First-principles data

DFT-r2SCAN run on Mo₃Al₄B₂ in C2/m, No. 12 finished: density = 6.04 g/cm³, energy above competing phases = 42 meV/atom, cohesive energy = 5.25 eV/atom, states at Fermi level = 0.18 per eV per atom